According to optB86b-vdW, Nb$_2$S$_2$SeTe (space group P3m1, trigonal) (P3m1 chemical order, 31% hetero-pairs) (remark: doubtful: it includes the strain energy of another functional's geometry) has an energy per atom referenced to the P3m1-ordered phase with 23% unlike pairs of -13.99 meV atom⁻¹.